At the r2SCANh level, BaCuS3Y (space group Cmcm) shows a calculated energy band gap of 2.05 eV.
According to r2SCAN+U, scacchite (manganous chloride) (remark: the magnetic order is undecided) has a net magnetic moment μ of 1.67 Bohr magnetons per atom.
At the r2SCAN+D4 level, Pt3S2Cl2 (space group Immm) shows a cell volume per atom of 20.4 Å³/atom.
According to r2SCAN+U, Fe3LiO6 (space group R3) has a maximum magnetic moment on an individual atom of 3.84 μB, a saturation magnetization of 0.36 T and an energy of the lowest non-ferromagnetic order relative to the ferromagnetic state of -84 meV per magnetic atom.